According to r²SCAN+rVV10, Cs5CuO2S (space group P4/mmm) has a density ρ of 4.24 g/cm³, a ΔE vs. competing phases of 30 meV per atom and a cohesive energy (E_coh) of 3.07 eV/atom. According to r²SCAN+U, Cs3CoFeO5 (space group C2221, orthorhombic) has a density ρ of 4.77 g/cm³ and a ΔE vs. competing phases of 45 meV per atom. According to a test of r²SCAN+rVV10's magnetic order (no splitting calculated), RbCuF3 (space group P4/mbm, tetragonal) has a HSE06-calculated average altermagnetic (AM) splitting of opposite-spin bands of 0.000 eV. According to r²SCAN, Mn2Be3Ga (space group R-3m, rhombohedral) has a V/N of 10.8 A^3/atom. At the PBE+D3 level, (C3N3Cl3)(Cl2)3 (space group R3, rhombohedral) shows a net magnetic moment μ of 0.00 Bohr magnetons per atom. At the r²SCAN+rVV10 level, HfOSe (space group P213, cubic) shows a net magnetic moment μ of 0.00 Bohr magnetons per atom. According to r²SCAN+U, double perovskite Ba2CoMoO6 has a density ρ of 6.56 g/cm³ and a ΔE vs. competing phases of -55 meV per atom. According to r²SCAN, Li5Sn (space group Cmcm) has a B_0 of 26 GPa. According to r²SCAN, K2MgV2O7 (space group P42/mnm, tetragonal) has a computed E_g^dir of 4.06 eV. At the r²SCAN level, NaMn3Te4 (space group R-3m, rhombohedral) (remark: the magnetic order is undecided) shows a net magnetic moment μ of 0.00 Bohr magnetons per atom. According to r²SCAN, Hf2Co2Sn (space group P4/mbm) has a maximum atomic magnetic moment μ_max of 1.39 μB, a magnetization of 0.00 T, a magnitude of the spin polarisation P at the Fermi energy of 0.0 % and a FM stabilisation energy against the most favourable competing order of -68 meV per magnetic atom. At the r²SCAN+rVV10 level, Ra3(O2)F4 (space group Immm) shows a computed energy gap of 1.77 eV. According to HSE, NaTlW2O8 (space group I-4, tetragonal) has a computed E_g^dir of 2.49 eV. At the r²SCAN level, ScGa (space group Pm-3m, cubic) shows a B_0 of 83 GPa. At the r²SCAN0 level, LiBePO4 (space group Pc, monoclinic) shows a computed E_g^dir of 9.79 eV, a density ρ of 2.74 g/cm³ and a ΔE vs. competing phases of 9 meV per atom. At the r²SCANh level, Mg3Cd2O5 (space group C2/m, monoclinic) shows a V/N of 10.9 A^3/atom. According to r²SCAN+U, CrRhTeO6 (space group P-421m, tetragonal) has an enthalpy of formation of -1.50 eV/atom. At the r²SCANh level, Cs4Hf5O12 (space group P-3m1) shows a net magnetic moment μ of 0.00 Bohr magnetons per atom. At the GGA-PBE level, Li2RhGe (space group F-43m, cubic) shows a net magnetic moment μ of 0.00 Bohr magnetons per atom. At the HSE06+D3 level, ZnAl2S4 (space group Fd-3m) shows a computed energy gap of 3.46 eV. When it is measured, the band gap is 3.42 eV (spinel). At the r²SCAN level, CrOs (space group Pm-3m, cubic) shows a V/N of 13.4 A^3/atom. At the r²SCAN level, Li2Hg2S3 (space group Fmm2, orthorhombic) shows a V/N of 23.9 A^3/atom. At the r²SCAN level, hcp Ba (space group P63/mmc, hexagonal) shows a computed energy gap of 0.00 eV. When Ba (phase not stated) is measured, the band gap is 0 eV (metallic, no gap). At the GGA-PBE level, AgAlSi2S6 (space group P-4n2, tetragonal) shows a net magnetic moment μ of 0.00 Bohr magnetons per atom.